Simulation summary

Compound  Case  Theory  Remark  Rise of the fragment of 1 Al and 1 Cl (at 6.83 fs) [Å]  Rise of the fragment of 1 Al and 1 Cl (at 13.87 fs) [Å]  Rise of the fragment of 1 Al and 1 Cl (at 21.32 fs) [Å]  Rise of the fragment of 1 Al and 1 Cl (at 30.93 fs) [Å]  Rise of the fragment of 1 Al and 1 Cl (at 41.42 fs) [Å]  Rise of the fragment of 1 Al and 1 Cl (at 53.42 fs) [Å]
reconstructed OH-terminated amorphous Al2O3 after addition of HCl at 0.9 per nm²  recoil ejection of AlCl from the surface, kick along the outward normal to the group fragment of 1 Al and 1 Cl as a whole, which has 4 Al-O bonds to the surface and whose Al lies 2.50 Å below the highest atom, 1.11 nm² cell at 0 K, one trajectory after a recoil of 20.39 eV  r²SCAN molecular dynamics  a learned potential made the glass  0.54  1.05  1.54  2.07  2.56  3.06